First-principles data

Compound, Symmetry, Case, Functional, Remark, Result
Ta2WNbP4, "P-6m2, no. 187", -, AM05, -, electronic DOS in a window of about ±0.2 eV centered on the Fermi energy 0.316 states/eV per atom
LiO8, C2, "-2.4% biaxial strain in the (001) plane, other dimensions held", DFT (PBEsol), -, electronic DOS in a window of about ±0.2 eV centered on the Fermi energy 0.244 states/eV per atom; energy difference ΔE with respect to the unstrained lattice 3.684 meV per atom; mean in-plane normal stress in the tension-positive convention -2.690 GPa
MgLaCuGa, "F-43m, no. 216", -, MS-B86bl, -, electronic DOS in a window of about ±0.2 eV centered on the Fermi energy 0.441 states/eV per atom; average band velocity magnitude at EF 6.320 10⁵ m/s
P2O2Se, "I4/mmm, no. 139", -, BEEF-vdW, -, electronic DOS in a window of about ±0.2 eV centered on the Fermi energy 0.112 states/eV per atom
ordered Ta0.5Nb0.5Mo, "C2/m, no. 12", -, r2SCAN+D3(BJ)-ATM+SOC, -, electronic DOS in a window of about ±0.2 eV centered on the Fermi energy 0.675 states/eV per atom; average band velocity magnitude at EF 6.637 10⁵ m/s
HfPtAg2, "I4/mmm, no. 139", lattice parameters set to HfPtPd2 values, LAK, -, electronic DOS in a window of about ±0.2 eV centered on the Fermi energy 0.375 states/eV per atom; average band velocity magnitude at EF 5.365 10⁵ m/s
HfTiCu, "I4mm, no. 107", -, HSE06 hybrid DFT, -, electronic DOS in a window of about ±0.2 eV centered on the Fermi energy 0.381 states/eV per atom; average band velocity magnitude at EF 4.154 10⁵ m/s; Voigt–Reuss–Hill shear modulus 59.24 GPa; Hill-averaged Young's modulus 153.1 GPa; elastic stiffness c11 202.7 GPa; elastic stiffness c12 75.81 GPa
LaSc2InN4, "P4/mmm, no. 123", lattice parameters set to YSc2InN4 values, r2SCAN meta-GGA, -, electronic DOS in a window of about ±0.2 eV centered on the Fermi energy 0.129 states/eV per atom
Ni4Zn3Al, I4/mmm, -, r2SCAN+rVV10, -, electronic DOS in a window of about ±0.2 eV centered on the Fermi energy 0.332 states/eV per atom
AgCu2Sn, "Amm2, no. 38", -, r2SCAN meta-GGA, -, electronic DOS in a window of about ±0.2 eV centered on the Fermi energy 0.252 states/eV per atom
IrNiCuAl, F-43m, on the lattice of IrPtCuAl, SCAN, -, electronic DOS in a window of about ±0.2 eV centered on the Fermi energy 0.427 states/eV per atom; average band velocity magnitude at EF 5.078 10⁵ m/s; spin polarization near the Fermi level -22.22 %; largest atomic spin magnetic moment 0.236 μB
La4Sc, R-3m, at 2 GPa, BLYP, -, electronic DOS in a window of about ±0.2 eV centered on the Fermi energy 1.715 states/eV per atom
CuFeSe2, "P-4m2, no. 115", -, HSE06 hybrid DFT, not the ground state, electronic DOS in a window of about ±0.2 eV centered on the Fermi energy 0.164 states/eV per atom; spin polarization near the Fermi level -41.94 %; largest atomic spin magnetic moment 3.860 μB
InBiS2, "P2/c, no. 13", lattice parameters set to AlBiS2 values, SCAN, -, electronic DOS in a window of about ±0.2 eV centered on the Fermi energy 0.108 states/eV per atom
YScGa, "P4/nmm, no. 129", lattice parameters set to YScSn values, HSEsol, -, electronic DOS in a window of about ±0.2 eV centered on the Fermi energy 0.783 states/eV per atom
VSb2, I4/mcm, on the lattice of FeSb2, HSE06 hybrid DFT, -, electronic DOS in a window of about ±0.2 eV centered on the Fermi energy 0.477 states/eV per atom